DFT results

tetragonal Ni$_{5}$Fe$_{2}$Mo (I4/mmm, no. 139) was studied in PET-OMat-S (machine-learned potential), where its frequency of the lowest Γ-point optical mode (negative values denote imaginary frequencies) equals 99.96 1/cm.
monoclinic Zn$_{8}$SeS$_{3}$Te$_{4}$ (C2, no. 5) was studied in r²SCANh, where its calculated E$_{gap}$ equals 2.51 eV.
Mg4La4Li3CdIn4 (P-43m) was studied in PET-OMat-S (machine-learned potential), where its heat of formation equals -0.34 eV atom⁻¹.
Within hybrid DFT (HSE06), rhombohedral MoTi$_{3}$C$_{3}$N (R3m, no. 160) (-2.25% biaxial strain in the (10-10) plane, other dimensions held) is found to have a calculated E$_{gap}$ of 0.00 eV.
Within hybrid DFT (HSE06), tetragonal Ag$_{9}$Cr$_{2}$Ti (P4/mmm, no. 123) is found to have an atomic volume of 17.9 Å³/atom.
Within DFT-LDA, orthorhombic AuNi$_{2}$ZrHf (Cmmm, no. 65) (-1% biaxial strain in the (001) plane) (remark: doubtful) is found to have an electronic density of states near the Fermi level (within about 0.2 eV) of 0.609 states/eV per atom.
orthorhombic InOBr (Pmmn, no. 59) (on the lattice of TlOBr) was studied in PBEsol+D3(BJ), where its G$_{H}$ equals 20.42 GPa, its Young's modulus (Voigt–Reuss–Hill average) equals 49.40 GPa and its Poisson's ratio (Voigt–Reuss–Hill average) equals 0.209.
tetragonal TiGeSe (P4/nmm, no. 129) (-0.5% uniaxial strain along [100]) was studied in DFT (PBEsol), where its atomic volume equals 16.5 Å³/atom.
Within r²SCAN+D3(BJ), monoclinic CH$_{7}$P$_{7}$S$_{4}$ (Pc, no. 7) is found to have a crystallographic density D$_{x}$ of 1.789 g/cm3, a mean nearest-neighbour distance of 1.632 angstrom, a unit cell dimension a of 4.124 angstrom, a length of lattice vector b of 8.822 angstrom, a c of 18.98 angstrom and a β angle of the conventional unit cell of 101.9 °.
Within DFT (r2SCAN), Zr2AuAl (I4/mmm) is found to have a heat of formation of -0.52 eV atom⁻¹.
Within hybrid DFT (HSE06), monoclinic CdLi$_{4}$N$_{2}$ (C2/m, no. 12) (+1.2% biaxial strain in the (0001) plane) (remark: doubtful) is found to have an electron band mass of 0.56 m0.
Within PET-OMat-S (machine-learned potential), tetragonal Al$_{7}$MgCaSr (P$\bar{4}$m2, no. 115) (at 2 GPa) is found to have an atomic volume of 21.6 Å³/atom.